{"formula": "InAg2", "sg": "P63/mmc, hexagonal", "xc": "LDA", "density of states N(E) averaged over approximately EF ± 0.2 eV [states/eV per atom]": 0.265}
{"formula": "WTiO4", "sg": "Cmmm, orthorhombic", "case": "+2.4% biaxial strain in the (001) plane, other dimensions held", "xc": "r2SCAN", "density of states N(E) averaged over approximately EF ± 0.2 eV [states/eV per atom]": 0.644}
{"formula": "Co8RuPd", "sg": "P2/m, monoclinic", "case": "-2% biaxial strain in the (010) plane", "xc": "rev-vdW-DF2", "density of states N(E) averaged over approximately EF ± 0.2 eV [states/eV per atom]": 1.342, "spin polarisation in the vicinity of the Fermi level [%]": -31.14, "maximum site-projected spin moment [μB]": 1.641}
{"formula": "InAu2Sb", "sg": "P21/m, monoclinic", "xc": "LDA", "remark": "doubtful", "density of states N(E) averaged over approximately EF ± 0.2 eV [states/eV per atom]": 0.485}
{"formula": "In2ScP2As", "sg": "P-6m2, hexagonal", "case": "at 3 GPa", "xc": "optB88-vdW", "density of states N(E) averaged over approximately EF ± 0.2 eV [states/eV per atom]": 0.194}
{"formula": "Zn2Co3Fe3C2", "sg": "P4mm, tetragonal", "case": "+2% biaxial strain in the (001) plane", "xc": "PBE", "density of states N(E) averaged over approximately EF ± 0.2 eV [states/eV per atom]": 0.782, "spin polarisation in the vicinity of the Fermi level [%]": -65.29, "maximum site-projected spin moment [μB]": 1.486}
{"formula": "B2 cobalt aluminide", "xc": "LDA", "density of states N(E) averaged over approximately EF ± 0.2 eV [states/eV per atom]": 0.407, "average vF [10⁵ m/s]": 3.340}
{"formula": "ReWSe3Te", "sg": "P3m1, trigonal", "xc": "SCAN", "density of states N(E) averaged over approximately EF ± 0.2 eV [states/eV per atom]": 0.525}
{"formula": "calcium iridate", "sg": "Cmcm, orthorhombic", "case": "at 4 GPa", "xc": "optB88-vdW", "remark": "doubtful", "density of states N(E) averaged over approximately EF ± 0.2 eV [states/eV per atom]": 0.642, "maximum site-projected spin moment [μB]": 0.194}
{"formula": "TaSi2C3", "sg": "P3m1", "case": "-1% biaxial strain in the (0001) plane", "xc": "PBEsol", "density of states N(E) averaged over approximately EF ± 0.2 eV [states/eV per atom]": 0.422, "total energy per atom referenced to zero strain [meV per atom]": 3.787, "half-trace of the in-plane stress tensor (compression negative) [GPa]": -5.112}
{"formula": "Ru4HfCaGe4", "sg": "C2/m, monoclinic", "xc": "PBEsol", "density of states N(E) averaged over approximately EF ± 0.2 eV [states/eV per atom]": 0.534}
{"formula": "rock-salt TiN", "sg": "Fm-3m", "observed": "shear modulus 210 GPa (polycrystal, 298 K), Young's modulus 450 GPa (298 K), C11 625 GPa (cubic), C12 165 GPa (cubic)", "xc": "LDA", "density of states N(E) averaged over approximately EF ± 0.2 eV [states/eV per atom]": 0.396, "average vF [10⁵ m/s]": 7.389, "shear modulus (VRH average) [GPa]": 211.8, "Young's modulus (Voigt–Reuss–Hill average) [GPa]": 521.7, "C11 [GPa]": 695.7, "C12 [GPa]": 138.4}
{"formula": "FeCo2Mn", "sg": "C2/m", "xc": "WC", "density of states N(E) averaged over approximately EF ± 0.2 eV [states/eV per atom]": 1.234, "average vF [10⁵ m/s]": 2.552, "spin polarisation in the vicinity of the Fermi level [%]": 0.14, "maximum site-projected spin moment [μB]": 2.385}
{"formula": "Ti3Mo2N5", "sg": "R-3m", "xc": "PBEsol", "density of states N(E) averaged over approximately EF ± 0.2 eV [states/eV per atom]": 0.495}
{"formula": "WTiN2", "sg": "P-3m1, trigonal", "case": "at 15 GPa", "xc": "PBE", "density of states N(E) averaged over approximately EF ± 0.2 eV [states/eV per atom]": 0.198}
{"formula": "MoPtTe4", "sg": "P-6m2, hexagonal", "case": "-1% biaxial strain in the (0001) plane", "xc": "rev-vdW-DF2", "density of states N(E) averaged over approximately EF ± 0.2 eV [states/eV per atom]": 0.419, "half-trace of the in-plane stress tensor (compression negative) [GPa]": -0.642}
{"formula": "PdPt2TiSi4", "sg": "Pm, monoclinic", "case": "-3% biaxial strain in the (001) plane", "xc": "LDA", "density of states N(E) averaged over approximately EF ± 0.2 eV [states/eV per atom]": 0.580, "total energy per atom referenced to zero strain [meV per atom]": 22.51, "half-trace of the in-plane stress tensor (compression negative) [GPa]": -8.458}
{"formula": "Ni2PdPt", "sg": "R3m, rhombohedral", "xc": "PBEsol", "density of states N(E) averaged over approximately EF ± 0.2 eV [states/eV per atom]": 1.587, "average vF [10⁵ m/s]": 2.693, "spin polarisation in the vicinity of the Fermi level [%]": -67.75, "maximum site-projected spin moment [μB]": 0.855}
{"formula": "RuZrSr2O6", "sg": "I4/m, tetragonal", "case": "at 3 GPa", "xc": "PBE", "density of states N(E) averaged over approximately EF ± 0.2 eV [states/eV per atom]": 0.245, "spin polarisation in the vicinity of the Fermi level [%]": -98.11, "maximum site-projected spin moment [μB]": 1.456}
{"formula": "Na2Zn", "sg": "I4/mcm", "case": "on the lattice of Na2Au", "xc": "PBEsol", "remark": "doubtful", "density of states N(E) averaged over approximately EF ± 0.2 eV [states/eV per atom]": 0.399}
{"formula": "WAs2", "sg": "I4/mmm", "xc": "PBEsol", "density of states N(E) averaged over approximately EF ± 0.2 eV [states/eV per atom]": 0.657, "average vF [10⁵ m/s]": 5.275}
{"formula": "ordered HgS0.2Te0.8", "sg": "I4/mmm, tetragonal", "case": "on the lattice of Sn5STe4", "xc": "PBE", "density of states N(E) averaged over approximately EF ± 0.2 eV [states/eV per atom]": 0.714}
{"formula": "Al6MoTi", "sg": "Cmmm, orthorhombic", "xc": "PBEsol+SOC", "density of states N(E) averaged over approximately EF ± 0.2 eV [states/eV per atom]": 0.256}
{"formula": "V3Zr2C2N3", "sg": "I4mm, tetragonal", "xc": "r2SCAN", "density of states N(E) averaged over approximately EF ± 0.2 eV [states/eV per atom]": 0.666}